Calculated properties

crystal & system & method & remark & quadrupole coupling constant C_Q of ¹¹⁵In [MHz] \\
\hline
amorphous InGaZnO4 (cooled at 270 K/ps) & In atom (bonded to 5 O; to 6 O without the defect; 3.61 Å from the defect) at interstitial H (charge -1; as a hydroxyl; nearest metals Ga at 2.3 Å, Ga at 2.8 Å, In at 3.3 Å, In at 3.3 Å and In at 3.6 Å) & LAK on r2SCAN geometries & such values missed their lab check, which had only other elements; a learned potential made the glass; metals trap two of the electrons, and in HSE06 such forms are almost never as stable as charge +1 & 227 \\